hexagonal EuCoP (P63/mmc, #194) by DFT (r2SCAN) -> density 7.28 g/cm³, energy above competing phases 122 meV/atom, cohesive energy 4.29 eV/atom, states at Fermi level 1.01 per eV per atom
monoclinic Lu4ZrN4 (C2/m, #12), (101) surface plane by DFT (r2SCAN) -> work function 2.27 eV